* perovskite SrTiO3:Ba,Zr (6 Ba_Sr + 6 Zr_Ti per 8 f.u.), quasi-random site occupation (one cell), zero-stress geometry: HSE06 on r²SCAN+rVV10 geometries (remark: not checked against measurements) energy relative to 0.25 perovskite SrTiO3 + 0.75 perovskite BaZrO3 112.6 meV per formula unit